Computed values

alpha-quartz SiO2 [P3221], As on Si's site next to interstitial O, charge 0, spin 1/2, about C1 symmetry, nucleus: O with 1 Si at 1.62 Å and 1 As at 1.78 Å, 2.2 Å from the atom with the most spin
functional: hybrid DFT (HSE06)
¹⁷O A_iso: -17.2 MHz
b(¹⁷O) in A∥ = a + 2b: -30.4 MHz
CQ(¹⁷O): -6.40 MHz
electric field gradient asymmetry parameter: 0.58
Voronoi atomic spin population ρ: 0.160 electrons
integrated s spin density inside the atomic PAW sphere: 0.003 electrons